First-principles data

formula  space group  system  method  averaged surface energy E_surf [J/m2]  mean tensile surface stress averaged over in-plane directions [N/m]
Ba2Zn3As2O2  I4/mmm  (103) surface plane, top layer BaZn, then As and, on the other side, top layer ZnO, then BaZn  r2SCAN  0.68  1.1